Formula & Symmetry & Method & Electron effective mass [mₑ] \\
\hline
Ti$_2$N$_2$O & Cmc2$_1$, orthorhombic & LDA & 0.92 \\